{"compound": "Cu3SF", "space_group": "P212121", "method": "r²SCAN+rVV10", "V/N [Å3/atom]": 13.3}
{"compound": "Hf₄S₅", "space_group": "Cm", "method": "r²SCAN+rVV10", "V/N [Å3/atom]": 18.4}
{"compound": "NiAl₃O₄(OH)₄", "space_group": "P1̄", "method": "r2SCAN", "magnetic moment [μ_B/atom]": 0.06}
{"compound": "CaMnAl₂O₆", "space_group": "P2₁", "method": "r²SCAN+U", "remark": "the magnetic order is undecided", "maximum local magnetic moment [μB]": 2.68, "magnetisation μ0M [T]": 0.00, "magnetic energy difference ΔE = E_other − EFM (lowest-energy other order) [meV per magnetic atom]": 0.0}